DFT results

At the RPBE//rev-vdW-DF2 level, the reaction Ta(NH2)Cp(CO)2* → Ta(NH2)Cp(CO)* + CO* on N-terminated ε-TaN(10-11) (remark: this method puts whole depositions too far uphill) shows a reaction energy (each species adsorbed separately) of -0.52 eV.
At the HSE06 on r2SCAN geometries level, the Ia-3 phase of In2O3 in which bismuth substitutes for 6.25% of the indium atoms (1.9×10²¹ dopants per cm³) (neutral impurity under periodic boundary conditions, site surrounded by 6 O, site-symmetry group -3, cell held at the undoped r2SCAN lattice, without spin-orbit coupling) (remark: not checked against measurements; another form is close in energy, and other methods may prefer it) shows a mean energy of the Bi p level in the conduction band (above the valence band edge) of 5.72 eV, a bottom of the Bi p level in the conduction band (above the valence band edge) of 5.72 eV, a top of the Bi p level in the conduction band (above the valence band edge) of 5.72 eV, a filling of the Bi p level in the conduction band of 0.0 % and a share on Bi of the Bi p level in the conduction band of 34 %.